First-principles data

Formula & System & Functional & Remark & Result \\
\hline
SiBr$_4$ + CH$_3$OH → SiBr$_3$OCH$_3$ + HBr (gas-phase protonolysis) & - & PW6B95-D3(BJ)//ωB97X-D3(BJ) & - & ΔH$_{rxn}$ at 298 K -31.7 kJ mol⁻¹ \\
gas-phase reaction Zn(OMe)2 + H2S → Zn(OMe)(SH) + MeOH & - & ωB97M(2)//PBE0-D3(BJ) & not checked against measurements & enthalpy of reaction at 298 K -60.9 kJ mol⁻¹ \\
gas-phase reaction Rh2Cl2(CO)4 → Rh2Cl2(CO)3 + CO & - & ωB97M(2)//PBE0-D3(BJ) & not checked against measurements & enthalpy of reaction at 298 K 213.7 kJ mol⁻¹ \\
gas-phase oxidative addition Ir(C2H4)Cp + HI → IrH(C2H4)CpI & - & r²SCAN-D4//ωB97X-D3(BJ) & the same calculation in ωB97M-V missed its lab check on transition metals' reaction enthalpies & ΔH$_{rxn}$ at 298 K -233.5 kJ mol⁻¹ \\
gas-phase reaction Hf(vinyl)Cl3 → HfHCl3 + C2H2 & - & ωB97M(2)//PBE0-D3(BJ) & not checked against measurements & enthalpy of reaction at 298 K 190.3 kJ mol⁻¹ \\
gas-phase reaction SiH3OH → SiH2O + H2 & - & r²SCAN+rVV10//PBE0-D3(BJ) & not checked against measurements & enthalpy of reaction at 298 K 184.8 kJ mol⁻¹ \\
gas-phase reaction SbH2Me → SbH + CH4 & - & r²SCAN-D4//PBE0-D3(BJ) & not checked against measurements & enthalpy of reaction at 298 K 55.9 kJ mol⁻¹ \\
gas-phase reaction W(NtBu)2(OtBu)2 → W(NtBu)2(OH)(OtBu) + Me2C=CH2 & - & r²SCAN-D4//PBE0-D3(BJ) & not checked against measurements & enthalpy of reaction at 298 K 77.6 kJ mol⁻¹ \\
vapor-phase conversion of MoCl$_5$ and AlI$_3$ into MoCl$_4$I and AlClI$_2$ by exchange of ligands & - & ωB97M-V//ωB97X-D3(BJ) & not checked against measurements & ΔH$_{rxn}$ at 298 K -19.6 kJ mol⁻¹; free enthalpy of reaction Δ$_r$G at 100 °C and 1 bar -23.8 kJ mol⁻¹; free enthalpy of reaction Δ$_r$G at 200 °C and 1 bar -24.9 kJ mol⁻¹; free enthalpy of reaction Δ$_r$G at 300 °C and 1 bar -26.0 kJ mol⁻¹; free enthalpy of reaction Δ$_r$G at 400 °C and 1 bar -27.1 kJ mol⁻¹ \\
gas-phase reaction Lu(OiPr)3 → Lu(OH)(OiPr)2 + propene & - & PBE0-D3(BJ) & not checked against measurements & enthalpy of reaction at 298 K 72.7 kJ mol⁻¹; ΔS$_{rxn}$ at 298 K and 1 bar 180 J/(mol K) \\
the gas-phase reaction Al(NEt2)3 + H2O → Al(NEt2)2(OH) + HNEt2 & - & CCSD(T)//PBE0-D3(BJ) & not checked against measurements & enthalpy of reaction at 298 K -54.3 kJ mol⁻¹ \\
gas-phase reaction Al(CH3CH(CH2)CH3)F2 → Al(CH3)F2 + CH3CHCH2 & - & rev-vdW-DF2//PBE0-D3(BJ) & the same calculation in ωB97M-V missed its lab check & enthalpy of reaction at 298 K 73.9 kJ mol⁻¹ \\
the gas-phase ligand exchange NbBr5 + AlCl3 → NbBr4Cl + AlBrCl2 & - & r²SCAN-D4//ωB97X-D3(BJ) & not checked against measurements & ΔH$_{rxn}$ at 298 K 0.9 kJ mol⁻¹ \\
vapor-phase conversion of WF$_6$ and Si$_2$H$_6$ into WHF$_5$ and SiH$_3$SiH$_2$F by exchange of ligands & - & CCSD(T)//ωB97X-D3(BJ) & not checked against measurements & ΔH$_{rxn}$ at 298 K 49.7 kJ mol⁻¹ \\
gas-phase reaction CH3CH(CH3)OH → CH3CHOH + CH3 & - & ωB97M-V//PBE0-D3(BJ) & not checked against measurements & enthalpy of reaction at 298 K 361.1 kJ mol⁻¹ \\
the gas-phase reaction Al(C2H5)F2 → Al(CH2)F2 + CH3 & - & optB88-vdW//PBE0-D3(BJ) & not checked against measurements & enthalpy of reaction at 298 K 337.5 kJ mol⁻¹ \\
gas-phase reaction HfCp2Me2 + NH3 → HfCpMe2(NH2) + CpH & - & r²SCAN-D4//PBE0-D3(BJ) & not checked against measurements & enthalpy of reaction at 298 K 82.4 kJ mol⁻¹ \\
reaction of CuCl with SiH$_4$ to form Cu(SiH$_3$) and HCl in the gas phase & - & PBE0-D3(BJ)//ωB97X-D3(BJ) & not checked against measurements & ΔH$_{rxn}$ at 298 K 52.9 kJ mol⁻¹ \\
gas-phase reaction SiMeCl3 + HF → SiFCl3 + CH4 & - & r²SCAN-D4//PBE0-D3(BJ) & - & enthalpy of reaction at 298 K -126.1 kJ mol⁻¹ \\
the gas-phase abstraction AlCl3 + H → AlCl2 + HCl & - & PW6B95-D3(BJ)//ωB97X-D3(BJ) & - & ΔH$_{rxn}$ at 298 K 47.6 kJ mol⁻¹ \\
the gas-phase oxidative addition Rh(MeCp) + Si2H6 → Rh(MeCp)(SiH3)2 & - & PBE0-D3(BJ)//ωB97X-D3(BJ) & the same calculation in ωB97M-V missed its lab check on transition metals' reaction enthalpies & ΔH$_{rxn}$ at 298 K -223.5 kJ mol⁻¹ \\
vapor-phase conversion of SnCl$_2$ and BH$_3$ into SnHCl and BH$_2$Cl by exchange of ligands & - & PW6B95-D3(BJ)//ωB97X-D3(BJ) & not checked against measurements & ΔH$_{rxn}$ at 298 K 50.7 kJ mol⁻¹ \\
gas-phase reaction Mo(NEtMe)6 + NH3 → Mo(NH2)(NEtMe)5 + HNEtMe & - & ωB97M-V//PBE0-D3(BJ) & not checked against measurements & enthalpy of reaction at 298 K 1.0 kJ mol⁻¹; Gibbs free energy of reaction at 298 K and 1 bar -15 kJ mol⁻¹; Gibbs free energy of reaction at 500 K and 1 bar -26 kJ mol⁻¹; Gibbs free energy of reaction at 700 K and 1 bar -37 kJ mol⁻¹ \\
gas-phase reaction CH3CHNCH3 → CH3CHNCH2 + H & - & CCSD(T)//PBE0-D3(BJ) & not checked against measurements & enthalpy of reaction at 298 K 373.0 kJ mol⁻¹ \\
gas-phase reaction Ru(C2H5)Cp(CO)2 + SiH3OH → Ru(OSiH3)Cp(CO)2 + C2H6 & second reactant: a molecular model of a lone silanol, in its smallest model; surface modeled: silica & r²SCAN-D4//ωB97X-D3(BJ) & not checked against measurements & ΔH$_{rxn}$ at 298 K -6.6 kJ mol⁻¹ \\
the gas-phase oxidative addition RhCl(PF3) + HCl → RhHCl2(PF3) & - & ωB97M-V//ωB97X-D3(BJ) & this method missed its lab check on transition metals' reaction enthalpies & ΔH$_{rxn}$ at 298 K -106.1 kJ mol⁻¹; free enthalpy of reaction Δ$_r$G at 100 °C and 1 bar -51.9 kJ mol⁻¹; free enthalpy of reaction Δ$_r$G at 200 °C and 1 bar -37.2 kJ mol⁻¹; free enthalpy of reaction Δ$_r$G at 300 °C and 1 bar -22.6 kJ mol⁻¹; free enthalpy of reaction Δ$_r$G at 400 °C and 1 bar -8.1 kJ mol⁻¹ \\
gas-phase abstraction Ru(chd)(CO)3 + NH2 → Ru(cyclo[CH2CHCHCHCHCH])(CO)3 + NH3 & chd: 1,3-cyclohexadiene & r²SCAN-D4//ωB97X-D3(BJ) & the same calculation in ωB97M-V missed its lab check on transition metals' reaction enthalpies & ΔH$_{rxn}$ at 298 K -84.9 kJ mol⁻¹ \\
the gas-phase reaction Ir(hfac)(CO)2 → Ir(CF3)(CO)2 + CF3C(O)CHCO & hfac: hexafluoroacetylacetonate & r²SCAN-D4//PBE0-D3(BJ) & not checked against measurements & enthalpy of reaction at 298 K 282.4 kJ mol⁻¹ \\
the gas-phase protolysis TiCl4 + CH3OH → Ti(CH3O)Cl3 + HCl & - & PW6B95-D3(BJ)//ωB97X-D3(BJ) & the same calculation in ωB97M-V missed its lab check on transition metals' reaction enthalpies & ΔH$_{rxn}$ at 298 K -17.9 kJ mol⁻¹ \\
gas-phase reaction Rh(hfac)(CO)2 → Rh(hfac)(CO) + CO & hfac: hexafluoroacetylacetonate & ωB97M(2)//PBE0-D3(BJ) & not checked against measurements & enthalpy of reaction at 298 K 225.4 kJ mol⁻¹ \\
gas-phase reaction Rh(cod)Cp → Rh(cyclo[CH2CH2CHCHCH2CHCHCH]) + CpH & cod: 1,5-cyclooctadiene & RPBE//PBE0-D3(BJ) & not checked against measurements; a ground state's spin is unsure & enthalpy of reaction at 298 K 283.4 kJ mol⁻¹ \\
reaction of AlH(CH$_3$)$_2$ with Si$_2$H$_6$ to form Al(SiH$_3$)(CH$_3$)$_2$ and SiH$_4$ in the gas phase & - & ωB97M-V//ωB97X-D3(BJ) & not checked against measurements & ΔH$_{rxn}$ at 298 K -1.2 kJ mol⁻¹; free enthalpy of reaction Δ$_r$G at 100 °C and 1 bar -0.5 kJ mol⁻¹; free enthalpy of reaction Δ$_r$G at 200 °C and 1 bar 0.3 kJ mol⁻¹; free enthalpy of reaction Δ$_r$G at 300 °C and 1 bar 1.2 kJ mol⁻¹; free enthalpy of reaction Δ$_r$G at 400 °C and 1 bar 2.2 kJ mol⁻¹ \\